Calculated properties

the reaction Mo(CH2CHCH2)Cp(CO)2* → Mo(CH2CHCH)Cp(CO)2* + H* on Mo(110) precovered with 2.9 CH2CHCH2 per nm², 1.75 nm² cell / optB88-vdW//rev-vdW-DF2 (remark: the same calculation in rev-vdW-DF2 missed its lab check on clean surfaces' barriers; the layer rearranges into a higher form than its reference, and a lower one may exist; an adsorbed state may be short-lived; the search may have missed a lower arrangement of the layer; only an estimate, as no saddle converged) / reaction barrier measured from the adsorbed reactant 0.38 eV